| crystal | functional | remark | result |
|---|---|---|---|
| pseudomorphic Nb film on W(110) | rev-vdW-DF2 | the same calculation in r2SCAN+rVV10 missed its lab check on wetting | layer 1 addition energy per atom, relative to the equilibrium bulk metal (negative: wets) -0.55 eV; ΔE per atom for adding monolayer 2 from unstrained bulk metal -0.09 eV; ΔE per atom for adding monolayer 3 from unstrained bulk metal 0.03 eV; Δγ = (E_ML/sub − E_sub − N E_bulk)/A -1.23 J/m²; energy per film atom to move the first monolayer from on top of the substrate to just below its top layer 0.34 eV |
| pseudomorphic Zr film on the bare cubic TaN(100) surface | r2SCAN+rVV10 | this method missed its lab check on wetting; depends on the slab's thickness, as the crystal is unstable; a soft, vacancy-free slab, unlike the real crystal; the slab's layers can slide, which moves energies by 0.2 eV | layer 1 addition energy per atom, relative to the equilibrium bulk metal (negative: wets) -0.69 eV; ΔE per atom for adding monolayer 2 from unstrained bulk metal 0.26 eV; Δγ = (E_ML/sub − E_sub − N E_bulk)/A -1.15 J/m²; E_b(1 ML) = (E_slab + N E_atom − E_ML/slab)/N 6.65 eV |